RPBE//r2SCAN+rVV10 gives the reaction O-SiPh(OMe)2* + H2O → O-SiPh(OH)(OMe)* + MeOH (co-reactant's ligand exchange; following O-H* + SiPh(OMe)3 → O-SiPh(OMe)2* + MeOH; the grafted Si is bonded to one O of the surface) on α-cristobalite SiO2(101) surface with a single-silanol density of 4.9 nm⁻² (A = 1.63 nm² per surface cell) (remark: not checked against measurements) an adsorption energy before reaction (negative if bound) of -0.24 eV, a reaction energy (from the separated reactants to the separated products) of -0.06 eV, a reaction energy (from the separated reactants to the separated products, at the best site found) of -0.16 eV, a reaction energy (from the separated reactants to the adsorbed products, before desorption) of -0.23 eV and a desorption energy of the gaseous product of 0.17 eV.

HSE06-D3(BJ)//r2SCAN+rVV10 gives the reaction Si2H6(g) → SiH3* + SiH3* (dissociative adsorption) at two bonded surface atoms (bare Si and bare Si) on H/Si(110) surface, H-covered everywhere but the reaction site (A = 1.25 nm² per surface cell) (remark: not checked against measurements) an adsorption energy before reaction (negative if bound) of -0.63 eV and a reaction energy (from the separated reactants to the product) of -2.76 eV.